DFT results

Q: What does r2SCAN give for an In atom (bonded to 5 O; 3.26 Å from the defect) at interstitial H (charge -1; as a hydroxyl; nearest metals In at 2.5 Å, Zn at 2.6 Å, In at 2.7 Å, In at 2.9 Å and In at 2.9 Å) in amorphous oxide of In and Zn in the atomic ratio 2:1 (remark: such values missed their lab check, which had only other elements; a learned potential made the glass; it may ionize in a larger cell; metals trap two of the electrons, and in HSE06 such forms are almost never as stable as charge +1; includes a lasting rearrangement of the glass)?
A: The C_Q (e²qQ/h) of ¹¹⁵In is -134 MHz and the electric field gradient asymmetry parameter is 0.65.

Task: estimate the PBEsol ΔSCF on r²SCAN+rVV10 geometries result for an N atom (bonded to 2 C and Ti, and to Ru of the surface; one of 2 alike) of intact adsorbed Ti(NMe2)4 on O-precovered Ru(0001) (0.25 ML, hcp sites, 2×2) (0.99 nm⁻² coverage) (remark: not checked against measurements).
Answer: N 1s binding energy shift with respect to N bound to 2 C and one Ti in gas-phase TDMAT (work function of the adsorbate-free surface added) 0.52 eV